MgZnS2 [Pnma], (010) surface, 7.3 Å film by SevenNet-0 (machine-learned potential) (remark: doubtful: the cells may differ in a second way, such as a distortion that only some of them made, so their differences needn't come from the stated change) → γ<sub>surf</sub> 0.44 J/m²